First-principles data

| Compound | System | Theory | Remark | Mean length of the stretching bonds [Å] |
|---|---|---|---|---|
| amorphous SiO2 with 4.1 OH per nm² | band of the C-H stretch of CH3 bonded to N (2 modes per cell) at the reacting site before the step O-H* + O-SiMe2(NMe2)* → (O)2SiMe2* + HNMe2 (earlier: SiMe2(NMe2)2 binds at O-H and loses NMe2 as HNMe2), 1.5 nm² cell | DFT (PBEsol) | one small patch, and a learned potential made the glass | 1.105 |